First-principles data

| crystal | symmetry | case | theory | remark | result |
|---|---|---|---|---|---|
| zinc-blende InP | F-43m | vacancy of P, in its lowest form at each charge | HSE06 hybrid DFT | - | transition level above valence band (+1/-1) 1.06 eV; pressure coefficient of the transition level's height above the valence band (+1/-1) -53 meV/GPa; pressure coefficient of the transition level's depth below the conduction band (+1/-1) 142 meV/GPa |
| surface reaction CF$_3$C(O)CO_ads → CF$_3$CO_ads + CO_ads over Rh(211) | - | - | rev-vdW-DF2 | this method missed its lab check | activation barrier from the adsorbed reactant 0.43 eV |
| COOH on the Si-terminated PtSi(011) surface (axes b < a < c) | - | - | rev-vdW-DF2 | - | shortest bond from adsorbate C to surface Si 1.94 Å; longest O-C bond length within the adsorbate 1.36 Å; O-H bond length within the adsorbate 0.98 Å |
| the reaction CHC* → CH* + C* on N/Ti-terminated TiN(100) | - | - | harmonic transition-state theory on RPBE//rev-vdW-DF2 | - | log10 of the forward rate constant in s⁻¹ (200 °C) -14.9; log10 of the forward rate constant in s⁻¹ (300 °C) -10.3; log10 of the forward rate constant in s⁻¹ (400 °C) -7.1; log10 of the backward rate constant in s⁻¹ (300 °C, per site at unit coverages) 9.3 |
| non-polar orthorhombic (Pbcn) HfO2 with Zr on 50% of the cation sites, with the dopants filling adjacent cation planes in turn, normal to the polar phase's c axis | - | stress-free, Hf16Zr16O64 cell | DFT (PBEsol) | not checked against measurements | energy relative to the polar Pca21 phase 85.1 meV per formula unit |
| gas-phase dissociation RuCp(SiH3)(CO) → Ru(SiH3)(CO) + Cp | - | - | B2GP-PLYP-D3(BJ)//ωB97X-D3(BJ) | not checked against measurements | bond dissociation energy at 0 K 4.68 eV |
| rearranged OH-terminated amorphous Al$_2$O$_3$ after adsorption of 3.6 HF/nm² | - | reaction HF(g) → HF(surface, split or whole), 1.11 nm² slab cell | HSE06//r2SCAN+rVV10 | not checked against measurements; a rebuilt layer, which a real surface needn't reach; one patch of a glass that a learned potential made | mean reaction energy (from zero up to this coverage) -1.31 eV; mean reaction energy (from 1.8 per nm² up to this coverage) -1.17 eV |
| pristine copper (111) substrate | - | Cl atom (bonded to Ta) of intact adsorbed TaCl5, θ = 1.14 nm⁻² | r2SCAN+rVV10 | - | bond length Cl-Ta 2.33 Å; height above the adsorbate-free surface's top heavy atom 4.7 Å |
| diamond (carbon) | - | Cl$_\text{C}$ defect, charge +2, spin 1/2, about C3v symmetry, nucleus: C with 3 C at 1.48 Å and 1 Cl at 2.05 Å, with the most spin | PBEsol on HSE06 geometries | - | isotropic ¹³C hyperfine coupling a 91.0 MHz; axial ¹³C hyperfine coupling b (A∥ = a + 2b) 61.4 MHz; net spin on the atom (in its Voronoi cell) 0.489 electrons |
| Hf_Pd in the outermost atomic layer of Pd(111) | - | - | RPBE on rescaled rev-vdW-DF2 geometries | the same calculation in rev-vdW-DF2 missed its lab check on pure metals | substitution energy (Hf taken from solid Hf, Pd returned to solid Pd) -3.37 eV; segregation energy (from the like site 4.5 Å deep, negative if this site is favored) 0.70 eV |
| silicon (100) surface in the 2×1 reconstruction with one hydrogen atom bonded to each dimer atom | - | S atom (in O2S; bonded to 2 O, and to Si of the surface) of reacted SO2 (inserted into a surface Si-Si bond), θ = 0.85 nm⁻² | PBEsol ΔSCF on r2SCAN+rVV10 geometries | its lab check passed, but had no case like this; other products may be lower; less sure, as electrons probably drifted into a level that the hole pulls down | core-level S 2p3/2 binding energy (from the vacuum level of the adsorbate-free surface, calibrated to one measured line) 169.85 eV |
| non-crystalline Si$_3$N$_4$ with 4.3 surface NH$_2$ and 4.3 surface NH per square nanometer | - | reaction N-H* + RuCpEt(CO)2 → N-RuEt(CO)2* + CpH (RuCpEt(CO)2 = dicarbonyl(cyclopentadienyl)(ethyl)ruthenium), in-plane cell area 1.16 nm² | r2SCAN+rVV10 | one patch of a glass that a learned potential made; the slab has a lower form | H-C distance at the transition state (a bond that the reaction forms) 1.33 Å; Ru-N distance at the transition state (a bond that the reaction forms) 2.18 Å; N-H distance at the transition state (a bond that the reaction breaks) 1.45 Å; lower bound on the transition state's imaginary frequency 1154 cm-1 |
| gas-phase reaction Ti(SiH3)(OMe)3 → Ti(SiH3)(OMe)2 + OMe | - | - | a collision-limit estimate on r2SCAN-D4//PBE0-D3(BJ) | not checked against measurements | log10 of an upper bound on the high-pressure rate constant in s⁻¹ (200 °C) -27.5; log10 of an upper bound on the high-pressure rate constant in s⁻¹ (300 °C) -19.2; log10 of an upper bound on the high-pressure rate constant in s⁻¹ (400 °C) -13.3 |
| clean Si(001)-2×1 with a single Sn atom immediately beneath the site | - | reaction SiH3CH3(g) → SiH2CH3* + H* (dissociative adsorption) at the two atoms of one dimer (bare Si and bare Si), in-plane supercell area 2.36 nm² | r2SCAN+rVV10 | - | zero-point correction to the activation barrier (from the adsorbed state) -0.02 eV; zero-point correction to the transition-state energy (relative to the separated reactants) 0.01 eV; zero-point correction to the adsorption energy before reaction 0.02 eV; zero-point correction to the reaction energy (from the separated reactants to the product) 0.04 eV |
| bare Ru(0001) | - | N atom (bonded to 2 C and Hf, and to Ru of the surface; one of 3 alike) of intact adsorbed HfCp(NMe2)3, coverage 0.99 per nm² | r2SCAN ΔSCF on r2SCAN+rVV10 geometries | its lab check passed, but had no case like this | core-level N 1s binding energy (from the Fermi level, calibrated to one measured line) 398.96 eV |
| zincblende GaN with 8.33% Y cation substitution | - | relaxed lattice parameters and positions (zero stress), one Ga$_{44}$Y$_4$N$_{48}$ SQS, no configurational averaging | DFT (PBEsol) | not checked against measurements | lattice constant a 4.558 Å |
| gaseous Mo(CO)5(CNMe) | - | name: pentacarbonyl(methyl isocyanide)molybdenum | binary-encounter-Bethe (BEB) theory on Hartree-Fock orbitals with an ωB97M-V threshold | not checked against measurements; its ionization threshold is unsure; Hartree-Fock's electronic state may differ from DFT's | total electron-impact ionization cross section at 50 eV 21.8 Å²; total electron-impact ionization cross section at 70 eV 24.0 Å²; total electron-impact ionization cross section at 100 eV 24.2 Å²; total electron-impact ionization cross section at 200 eV 20.3 Å²; total electron-impact ionization cross section at 500 eV 12.5 Å²; total electron-impact ionization cross section at 1000 eV 7.69 Å² |
| gaseous SiH2FCl | - | name: chlorofluorosilane | ωB97X-D3(BJ) | - | Si-H distance (center to ligand) 1.472 Å; Si-F distance 1.595 Å; Si-Cl distance 2.035 Å; Cl-Si-F angle 109 degrees; Cl-Si-H angle 109 degrees; F-Si-H angle 108 degrees |
| atomic H adsorbed on Ir(111) precovered with 6.8 CN per nm² | - | 1.03 nm² cell | RPBE//rev-vdW-DF2 | the same calculation in rev-vdW-DF2 missed its lab check on clean surfaces; the layer rearranges into a higher form than its reference, and a lower one may exist; the search may have missed a lower arrangement of the layer | formation energy (against H2(g)) -0.19 eV; change in adsorption energy from the clean surface (positive if weaker) 0.18 eV |
| gas-phase ion-pair formation e⁻ + Hf(EtCp) → Hf⁺ + EtCp⁻ + e⁻ | - | - | ωB97M-V//ωB97X-D3(BJ) | not checked against measurements; spin-contaminated; an atom's spin-orbit lowering may be too small | thermochemical threshold energy at 0 K 8.95 eV |
| low-density amorphous InGaZnO$_4$ (5.53 g/cm³) | - | Ga atom (with a share of the trapped electrons; neighbours O at 1.85, 1.86 and 1.88 Å; nearest metal In at 2.69 Å; 1.16 Å from the defect) at an O vacancy (charge 0; the missing O was bonded to 2 In and 1 Ga; nearest metals Ga at 1.2 Å, In at 1.8 Å, In at 2.6 Å, Ga at 3.3 Å and Zn at 3.6 Å) | r2SCAN meta-GGA | such values missed their lab check; a learned potential made the glass | quadrupole coupling C_Q of ⁷¹Ga 9.7 MHz; field-gradient asymmetry η 0.63 |
| amorphous indium gallium zinc oxide with an atomic ratio of In:Ga:Zn = 3:1:1 | - | Ga atom (bonded to 5 O at 1.83 to 2.27 Å), defect-free quenched configuration #1 | r2SCAN with semicore states | such values missed their lab check; a learned potential made the glass | quadrupole coupling C_Q of ⁷¹Ga 25.6 MHz |
| hcp Ru(0001) / 7 atomic planes of bcc Mo(110) / hcp Ru(0001) junction | - | stacking sequence from the bottom, 15:14:15 surface-cell match, coherency strain at most 1.8%, relative azimuthal rotation of close-packed rows between neighbours 11° then 11° | DFT (PBEsol) | the same calculation in r2SCAN missed its lab check; an idealized interface | work of adhesion (between the Mo and the upper Ru) 5.26 J/m² |
| 4H-silicon carbide | P6$_3$mc, #186 | W$_\text{Si}$ defect, 4H polytype, charge 0, spin 1, on the quasi-cubic site of Si, about C3v symmetry, nucleus: C with 3 Si at 1.87 to 1.88 Å and 1 W at 2.07 Å, 2.07 Å from the atom with the most spin | HSE06 hybrid DFT | - | isotropic ¹³C hyperfine coupling a -15.5 MHz; axial ¹³C hyperfine coupling b (A∥ = a + 2b) -0.28 MHz; net spin on the atom (in its Voronoi cell) 0.052 electrons; net s spin on the atom (in its PAW sphere) -0.005 electrons; net p spin on the atom (in its PAW sphere) -0.012 electrons |